First-principles data

DFT (PBE) predicts that the (100) surface of ThCr2Si2-type LaPd2As2 (12.7 Å film) has a density of electronic states g(E) within roughly 0.2 eV on either side of the Fermi level of 0.378 states/eV per atom.